Computed values

* CrRh<sub>2</sub> (P6<sub>3</sub>/mmc, no. 194): PBEsol lowest optical phonon at the zone centre (negative if imaginary) 63.87 cm⁻¹
* K<sub>2</sub>CdCl<sub>4</sub> (C2/m, no. 12): MACE-MPA-0 (machine-learned potential) lowest optical phonon at the zone centre (negative if imaginary) 45.56 cm⁻¹
* MnCo3 (P-6m2): PET-OMat-S (machine-learned potential) lowest optical phonon at the zone centre (negative if imaginary) 120.7 cm⁻¹
* Cd<sub>2</sub>HgZn<sub>2</sub>S<sub>5</sub> (Cm, no. 8): SevenNet-0 (machine-learned potential) lowest optical phonon at the zone centre (negative if imaginary) 33.70 cm⁻¹